{"formula": "wurtzite GaAs", "sg": "P63mc", "case": "Hg substituting for Ga, 1 in 18", "xc": "HSE06", "remark": "doubtful: it includes the strain energy of another functional's geometry", "substitution energy [eV]": 1.96}
{"formula": "La4Zr3O12", "sg": "#148", "case": "N-on-O substitution (4-fold site), 1 of 24 replaced", "xc": "HSE06", "remark": "doubtful: it includes the strain energy of another functional's geometry", "substitution energy [eV]": 5.61}
{"formula": "wurtzite BP", "sg": "P63mc", "case": "Au substituting for B, 1 in 36", "xc": "PBEsol", "substitution energy [eV]": 4.03}
{"formula": "Ca4Au5Si3", "sg": "#8", "case": "Sn-on-Si substitution (site 3 of 3), 1 of 9 replaced", "xc": "r2SCAN+D3(BJ)", "substitution energy [eV]": -0.06}
{"formula": "IrPtSi", "sg": "#216", "case": "Ge-on-Si substitution, 1 of 8 replaced", "xc": "HSE06", "substitution energy [eV]": 1.32}
{"formula": "Be3HgZn2Te6", "sg": "#156", "case": "P-on-Te substitution (next to 3 Be and 1 Zn), 1 of 18 replaced", "xc": "r2SCAN", "substitution energy [eV]": 1.17}
{"formula": "NiAs-type titanium monoselenide", "sg": "#194", "case": "Y-on-Ti substitution, 1 of 18 replaced", "xc": "HSE06", "substitution energy [eV]": -0.51}
{"formula": "alpha-cristobalite SiO2", "sg": "P41212", "case": "Ir substituting for Si, 1 in 8", "xc": "r2SCAN", "substitution energy [eV]": 9.07}
{"formula": "rock-salt InP", "sg": "Fm-3m", "case": "Ag substituting for In, 1 in 16", "xc": "PET-MAD-S 1.6 (machine-learned potential)", "substitution energy [eV]": 1.31}
{"formula": "MoNi2Si3", "sg": "#160", "case": "Nb-on-Mo substitution, 1 of 4 replaced", "xc": "PET-OMat-S (machine-learned potential)", "substitution energy [eV]": -0.81}
{"formula": "Y2C3N6", "sg": "#12", "case": "Mn-on-Y substitution, 1 of 6 replaced", "xc": "PET-OMat-S (machine-learned potential)", "substitution energy [eV]": 6.05}
{"formula": "MoSi2-type Ti2Pd", "sg": "#139", "case": "Y-on-Ti substitution, 1 of 18 replaced", "xc": "PET-OMAD-S (machine-learned potential)", "substitution energy [eV]": 0.95}
{"formula": "Hf3Zr3C2N4", "sg": "#156", "case": "O-on-C substitution (next to 6 Zr), 1 of 6 replaced", "xc": "r2SCAN", "substitution energy [eV]": -3.38}
{"formula": "theta-TaN", "sg": "P-6m2", "case": "Lu substituting for Ta, 1 in 18", "xc": "PBEsol", "substitution energy [eV]": 0.99}
{"formula": "SnS2 (tin(IV) sulfide)", "sg": "#141", "case": "Fe-on-Sn substitution, 1 of 8 replaced", "xc": "WC", "remark": "doubtful: it includes the strain energy of another functional's geometry", "substitution energy [eV]": 0.68}
{"formula": "YRhAuAg", "sg": "#47", "case": "Hg-on-Au substitution, 1 of 8 replaced", "xc": "r2SCAN+SOC", "substitution energy [eV]": 0.89}